DFT results

| Crystal | Symmetry | System | Method | Result |
|---|---|---|---|---|
| La2TiGaO6 | No. 123 | - | MACE-MPA-0 (machine-learned potential) | average volume per atom 12.2 Å³/atom |
| ordered Hg0.5Zn0.5S0.5Te0.5 | No. 25 | +0.8% biaxial strain in the (001) plane | DFT-PBE | lowest ω_opt(Γ) (< 0 if imaginary) 31.02 1/cm |